Calculated properties

* Sc4TiAl5 (P4/mmm): r2SCAN meta-GGA nearest-neighbour bond length d(Ti–Al) 2.77 Å, nearest-neighbour bond length d(Sc–Al) 2.91 Å